Calculated properties

Calculations on an In atom (bonded to 5 O at 2.00 to 2.25 Å) in a-InGaZnO4 at a low density of 4.75 g/cm³ (defect-free, quenched sample 5) with r2SCAN meta-GGA (remark: such values missed their lab check, which had only other elements; a learned potential made the glass; the sign means little, as η is near 1) yield a quadrupole coupling C_Q of ¹¹⁵In of -211 MHz and a field-gradient asymmetry η of 0.96.